Computed values

1. BaLi2Cl4 (I422): HSE06 calculated E_g^dir 6.61 eV
2. TcSr2O4 (I4/mmm): r2SCAN calculated E_g^dir 1.91 eV
3. SrLi2F4 (I422): HSE06 calculated E_g^dir 9.31 eV
4. Be4Co3S7 (R3m): r2SCAN calculated E_g^dir 0.66 eV